compound & system & method & result \\
\hline
addition WO₂Cl₂(g) + NH₃(g) → W(NH₂O)(OH)Cl₂(g) & - & ωB97X-D3(BJ) & H···N separation in the product after cleavage of this bond 3.90 angstrom; MBO of the broken H–N bond in the product 0.00; length of the new hydrogen–oxygen bond in the reaction product 0.97 angstrom; Mayer bond order of the product's new hydrogen–oxygen bond 0.93; length of the new nitrogen–oxygen bond in the reaction product 1.42 angstrom; Mayer bond order of the product's new nitrogen–oxygen bond 0.95 \\
reactant complex of the gas-phase protolysis Cu(iPr-amd) + N2H4 → Cu(NH2NH) + HiPr-amd & singlet; HiPr-amd: N,N'-diisopropylacetamidine, iPr-amd: N,N'-diisopropylacetamidinate & ωB97X-D3(BJ) & distance between the H and N atoms that become bonded in the reaction 2.38 angstrom; Mayer bond order for the hydrogen–nitrogen bond established in the course of the reaction 0.05 \\